First-principles data

r2SCAN+rVV10 run on RuCp2 adsorbed on bare Si(111), with adatoms and rest atoms (2×2), coverage 0.65 per nm², intact (remark: partly dissociated, with a bond stretched by over 18%) finished: E_vac(after adsorption) − E_vac(before adsorption) = -0.69 eV